DFT results

Task: estimate the DFT-HSE06 result for CaCo2Si2 (#139) ((001)-plane biaxial strain: +2.4%).
Answer: lowest optical phonon at the zone centre (negative if imaginary) 205.3 cm⁻¹

Q: What does DFT-HSE06 give for YScSn2 (#38)?
A: The lowest optical phonon at the zone centre (negative if imaginary) is 72.09 cm⁻¹.